Calculated properties

Calculations on INT2 for Si–Ge bond cleavage in Si(OH)2F-GeH3 (SiGe cluster model) by aqueous HF2⁻ (3 further explicit waters, etchant at 1 mol/L, associative path; at this point: with the bond broken and a new group on the center) with ωB97M-V/SMD//B3LYP-D4 yield an intrinsic atomic orbital charge on the central Si of 2.05 e and an intrinsic atomic orbital charge on the leaving Ge of -0.32 e.